DFT results

We ran r²SCAN molecular dynamics on a recoiling O atom in MgO (Fm-3m) (bonded to 6 Mg, 184-atom cell at 0 K, kicked about 3° off [211], 33° from pointing at a bonded neighbour, on a line that passes 1.1 Å from the Mg atom 1.8 Å ahead, one trajectory after a recoil of 74 eV) (remark: the pseudopotentials are a few % off in the closest collision) and found that its kinetic energy of the primary knock-on atom at 28.02 fs is 5.61 eV, its kinetic energy of the primary knock-on atom at 41.25 fs is 1.99 eV, its kinetic energy of the primary knock-on atom at 63.28 fs is 0.41 eV, its kinetic energy of the primary knock-on atom at 94.7 fs is 0.71 eV, its kinetic energy of the primary knock-on atom at 140.41 fs is 0.26 eV and its kinetic energy of the primary knock-on atom at 208.88 fs is 0.17 eV.
We ran r²SCAN on the P63mc phase of ZnO incorporating 1.2×10²¹ Mo atoms per cm³ in place of 2.78% of its Zn atoms (periodically repeated neutral impurity with 3m point symmetry, at the pure host's r2SCAN lattice constants, SOC not included) (remark: not checked against measurements) and found that its mean energy of the lowest minority-spin Mo d level in the conduction band (above the valence band edge) is 3.17 eV, its bottom of the lowest minority-spin Mo d level in the conduction band (above the valence band edge) is 3.13 eV, its top of the lowest minority-spin Mo d level in the conduction band (above the valence band edge) is 3.21 eV, its filling of the lowest minority-spin Mo d level in the conduction band is 0.0 % and its share on Mo of the lowest minority-spin Mo d level in the conduction band is 67 %.
When the Σ3 [1-10] (552)/(112) asymmetric tilt boundary in fcc iridium is calculated with PBEsol + Landauer transport (remark: the same calculation in r2SCAN missed its lab check), the areal resistance is 0.235 fΩ m², the mean reflection coefficient for electrons arriving from the (552) grain is 31.7 %, the mean reflection coefficient for electrons arriving from the (112) grain is 32.3 % and the specific Landauer conductance (per unit area) is 1.363 ×10¹⁵ S/m².
We ran LAK ΔSCF on r²SCAN geometries on an In atom (with a share of the trapped electrons; neighbours O at 2.09, 2.11 and 2.18 Å; nearest metal In at 3.06 Å; 2.81 Å from the defect) at interstitial H (charge -1; as a hydroxyl; nearest metals Zn at 2.5 Å, Zn at 2.6 Å, In at 2.6 Å, In at 2.6 Å and In at 2.8 Å) in amorphous In-Zn oxide (In:Zn = 2:1) (remark: not checked against measurements; a learned potential made the glass; it may ionize in a larger cell; metals trap two of the electrons, and in HSE06 such forms are almost never as stable as charge +1; includes a lasting rearrangement of the glass; without the cell's charged background, about 0.2 eV higher per unit of positive charge) and found that its In 3d core-level shift (CLS) from the mean In binding energy in the pristine film is -0.16 eV.
When the reaction Mo(CO)6 → Mo(CO)5* + CO at a full inhibitor layer of ethanol (bound by EtOH + OH* → C2H5O* + H2O; 5.4 per nm²) on amorphous Al2O3 with 7.2 OH per nm² (1.11 nm² cell) is calculated with r²SCAN+rVV10 (remark: a surface atom is drawn up, over an unknown barrier; an unconfirmed saddle; one patch of a glass that a learned potential made; the slab has a lower form), the length of the reacting Mo–O bond in the transition-state structure is 2.82 angstrom and the length of the reacting Mo–C bond in the transition-state structure is 3.08 angstrom.
We ran transition-state theory on ωB97M-V//r²SCAN+rVV10 on the reaction H2(g) + C2H5* → H* + C2H6(g) (exchange with a surface group; the molecule's H atom bonds to the surface group's C atom, and the rest of the molecule stays on the surface) at a surface Ga atom on GaN (11-20) surface, otherwise clean (N-H at a neighbouring site, 1.14 nm² periodic surface cell) (remark: not checked against measurements) and found that its common logarithm of the barrier-crossing frequency per free site, in s⁻¹, from the gas at 1 Torr and 700 °C is -5.2, its common logarithm of the barrier-crossing frequency per free site, in s⁻¹, from the gas at 1 Torr and 900 °C is -3.7 and its common logarithm of the barrier-crossing frequency per free site, in s⁻¹, from the gas at 1 Torr and 1100 °C is -2.6.
We ran HSE on LiIr3 (Imm2) (r2SCAN structure, axes a < c < b) and found that its specific Sharvin conductance, (001) plane is 0.807 ×10¹⁵ S/m², its specific Sharvin conductance, (100) plane is 1.16 ×10¹⁵ S/m², its specific Sharvin conductance, (010) plane is 0.675 ×10¹⁵ S/m², its specific Sharvin conductance, (110) plane is 1.14 ×10¹⁵ S/m², its specific Sharvin conductance, (101) plane is 1.08 ×10¹⁵ S/m² and its specific Sharvin conductance, (011) plane is 0.812 ×10¹⁵ S/m².
We ran r²SCAN-D4//ωB97X-D3(BJ) on the gas-phase reaction Si(OCH3)3(CH2CH2CH3) + C6H5OH → Si(OCH3)2(OC6H5)(CH2CH2CH3) + CH3OH (second reactant: a molecular model of a phenolic hydroxyl; surface modeled: an oxidised carbon mask, or a resist) (remark: not checked against measurements) and found that its enthalpy barrier at 298 K with respect to the free reactants on the singlet potential energy surface is 79.5 kJ mol⁻¹.